Simulation summary

Formula; Space group; Theory; ρλ figure of merit along the worst transport axis [×10⁻¹⁶ Ω m²]
Al6GaAu2; Immm; DFT-r2SCAN; 23.6
Ba2CuAu3Sb4; P-4m2; r2SCAN+rVV10; 60.6